## B1 MgS, temperature: 300
DFT (r2SCAN) results
lattice thermal conductivity along c at 300 K by the Boltzmann equation in r2SCAN: 17.01 W/(m K)

## lithium gold tantalum telluride Li$_2$AuTaTe$_4$ (P$\bar{4}$2m), temperature: 300
DFT (r2SCAN) results
lattice thermal conductivity along c at 300 K by the Boltzmann equation in r2SCAN: 3.63 W/(m K)

## Si$_5$As$_2$ (C2/m), temperature: 300
DFT (r2SCAN) results
lattice thermal conductivity along c at 300 K by the Boltzmann equation in r2SCAN: 21.43 W/(m K)

## silver tantalum telluride Ag$_3$TaTe$_4$ (P$\bar{4}$3m), temperature: 300
r²SCAN+rVV10 results
lattice thermal conductivity along c at 300 K by the Boltzmann equation in r2SCAN: 2.22 W/(m K)

## ZrTiRu4Ge2 (P4/mmm), temperature: 300
DFT (r2SCAN) results
lattice thermal conductivity along c at 300 K by the Boltzmann equation in r2SCAN: 16.87 W/(m K)

## wurtzite BeSe (P6$_3$mc), temperature: 300
DFT (r2SCAN) results
lattice thermal conductivity along c at 300 K by the Boltzmann equation in r2SCAN: 80.32 W/(m K)

## Si$_4$BC$_4$P (R3m), temperature: 300
DFT (r2SCAN) results
lattice thermal conductivity along c at 300 K by the Boltzmann equation in r2SCAN: 302.25 W/(m K)
rise in the lattice thermal conductivity in r2SCAN at 300 K with one isotope of each element: 12.1 %

## SiO2 (C2/m), temperature: 300
DFT (r2SCAN) results
lattice thermal conductivity along c at 300 K by the Boltzmann equation in r2SCAN: 6.74 W/(m K)
lab value: SiO2 (α-quartz, P3121): thermal conductivity 10.4 W/(m K) (single crystal, along c, 300 K)

## zinc gallium tin phosphide ZnGa$_2$SnP$_4$ (I$\bar{4}$), temperature: 300
DFT (r2SCAN) results
lattice thermal conductivity along c at 300 K by the Boltzmann equation in r2SCAN: 46.76 W/(m K)

## Cs$_4$ZnBeSn$_2$Te$_8$ (Cc), temperature: 300
r²SCAN+rVV10 results
lattice thermal conductivity along c at 300 K by the Boltzmann equation in r2SCAN: 0.19 W/(m K)

## gallium selenide GaSe$_3$ (P$\bar{1}$), temperature: 300
r²SCAN+rVV10 results
lattice thermal conductivity along c at 300 K by the Boltzmann equation in r2SCAN: 0.45 W/(m K)

## copper gold niobium selenide Cu$_3$Au$_3$Nb$_2$Se$_8$ (R3m), temperature: 300
DFT (r2SCAN) results
lattice thermal conductivity along c at 300 K by the Boltzmann equation in r2SCAN: 0.60 W/(m K)